With r2SCAN, from the optical spectrum, we obtain for ZrRuSi (P-62m) a free-carrier plasma energy of 4.05 eV.
Calculations on BaTlH (Cmcm) with r²SCAN yield a cell volume per atom of 28.5 A^3/atom.